Crystal, Symmetry, Case, Theory, Remark, Result, experimental value
tantalum dioxybromide (TaO2Br), Im-3, -, r2SCAN meta-GGA, -, bulk modulus 68 GPa, -
La2Be2SiO7, P21, -, HSE06 hybrid DFT, -, formation energy -3.20 eV/atom, -
Pb2ThS4, I-42d, -, r2SCAN meta-GGA, -, volume 24.1 Å³/atom, -
Se2S, C2/m, -, r2SCAN+rVV10, -, formation energy 0.23 eV/atom, -
Cs3Ag intermetallic, Cmcm, -, r2SCAN meta-GGA, -, density 2.45 g/cm³; energy above competing phases 36 meV/atom; cohesive energy 1.19 eV/atom; states at Fermi level 0.67 per eV per atom, -
Ti5GeN4, P6_3/mmc, (10-16) facet, r2SCAN meta-GGA, -, surface energy 1.98 J/m2, -
scandium indium telluride (ScInTe3), Cmc2_1, -, "HSE06, with r2SCAN's spin-orbit correction", -, calculated band gap in the photodiode 0.90 eV, -
indium gallium selenide (InGa2Se4), P-3m1, -, r2SCAN+rVV10, -, lattice thermal conductivity in its best direction at 300 K by the Boltzmann equation in r2SCAN 7.74 W/(m K), -
CaGeSi4, P-3m1, -, DFT (PBEsol), -, density 2.98 g/cm³; energy above competing phases 36 meV/atom; states at Fermi level 0.11 per eV per atom, -
mercury beryllium telluride (Hg3Be4Te7), C2, (102) facet, r2SCAN meta-GGA, -, ionization potential 5.38 eV, -
zirconium tin selenide (ZrSn2Se4), C2/m, -, "AMSET without the carriers' screening of phonons (r2SCAN's bands fitted to HSE06's, with spin-orbit coupling)", -, mobility of electrons at 900 K by AMSET 5 cm²/(V s); peak power factor with electrons at 900 K by AMSET 8.9 μW/(cm K²); Seebeck coefficient with 10¹⁹ electrons per cm³ at 900 K by AMSET -482 μV/K; peak figure of merit with electrons at 900 K for an assumed lattice 0.60; mobility of electrons at 900 K by AMSET along the second-best axis 0.0 cm²/(V s); rate at which polar phonons scatter electrons in the pure crystal at 900 K 502.2 per ps, -
scheelite-type cesium perrhenate, -, -, r2SCANh, -, calculated band gap 5.80 eV, -
zirconium nitride (Zr5N4), P-3m1, -, r2SCAN+D4, -, calculated band gap 0.00 eV, -
Ag2TiO3, P63, -, r2SCAN+U, -, lattice thermal conductivity along a at 300 K by the Boltzmann equation in r2SCAN+U 2.03 W/(m K); lattice thermal conductivity along b at 300 K by the Boltzmann equation in r2SCAN+U 2.03 W/(m K); lattice thermal conductivity along c at 300 K by the Boltzmann equation in r2SCAN+U 1.88 W/(m K); lattice thermal conductivity in its best direction at 300 K by the Boltzmann equation in r2SCAN+U 2.03 W/(m K); free path beyond which half of the heat is carried at 300 K by the Boltzmann equation in r2SCAN+U 3.6 nm; mean lattice thermal conductivity with one isotope of each element at 300 K by the Boltzmann equation in r2SCAN+U 1.99 W/(m K), -
calcium nickel oxide (Ca4NiO5), C2/m, -, r2SCAN meta-GGA, the magnetic order is undecided, magnetic moment 0.20 μB/atom, -
ScTi2Ru3 intermetallic, P4/mmm, (103) facet, r2SCAN meta-GGA, -, surface energy 2.61 J/m2, -
gallium aluminum nitride (GaAl3N4), P-4m2, "temperature: 300, grain: 20", HSE06 hybrid DFT, -, lattice thermal conductivity in its best direction at 300 K by the Boltzmann equation in HSE06 153.18 W/(m K); mean lattice thermal conductivity with one isotope of each element at 300 K by the Boltzmann equation in HSE06 133.90 W/(m K); share of the heat-carrying phonons' scattering that is by four-phonon collisions at 300 K by the Boltzmann equation in HSE06 2.0 %; free path beyond which half of the heat is carried at 300 K by the Boltzmann equation in HSE06 163.4 nm; lattice thermal conductivity along a at 300 K by the Boltzmann equation in HSE06 153.18 W/(m K); lattice thermal conductivity along b at 300 K by the Boltzmann equation in HSE06 153.18 W/(m K), -
Rh2P, Fm-3m, spin-orbit: if heavy, "phonons alone in r2SCAN, at 300 K", -, "phonon-limited resistivity at 300 K 3.92 μΩ cm; mean free path of electrons at 300 K in r2SCAN, with any correction for spin-orbit coupling 25.0 nm", -
α-PdCl2, Pnnm, -, r2SCAN meta-GGA, -, formation energy -0.64 eV/atom, "formation enthalpy = -41.39 kcal/mol (orthorhombic, 298 K)"
magnesium vanadium oxide (MgVO2), P4mm, -, r2SCAN+U, -, density 4.57 g/cm³; energy above competing phases 15 meV/atom, -
GeMo2O6, P4_2/mnm, -, r2SCAN+rVV10, -, transmittance of daylight through a film 10 nm thick 77 %; plasmonic quality −ε1/ε2 at 633 nm 0.00; reflectance at 633 nm 18 %; contrast of the reflectance between polarisations at 633 nm 17 points; mean ε2 of the transitions between bands from 800 to 2500 nm 8.2; mean absorption of a small sphere in water from 700 to 1350 nm 8.4 μm² per μm³, -
lead(IV) sulfide (PbS2), C2/c, -, r2SCAN+rVV10, -, density 5.97 g/cm³; energy above competing phases 82 meV/atom; cohesive energy 3.45 eV/atom, -
trigonal yttrium oxysulfide, -, temperature: 300, Boltzmann equation in the hybrid HSE06, -, "mean lattice thermal conductivity in HSE06 at 300 K 15.0 W/(m K); lattice thermal conductivity in its worst direction at 300 K by the Boltzmann equation in HSE06 11.61 W/(m K); ratio of the best direction's lattice thermal conductivity to the worst's at 300 K by the Boltzmann equation in HSE06 1.44; mean width of the phonons, as a share of their frequency, at 300 K by the Boltzmann equation in HSE06 1.13 %; share of the lattice thermal conductivity that is tunnelling between modes at 300 K by the Boltzmann equation in HSE06 0.87 %", -
zinc manganese oxide (ZnMn3O7), R-3, -, r2SCAN meta-GGA, the magnetic order is undecided, magnetic moment 0.82 μB/atom, -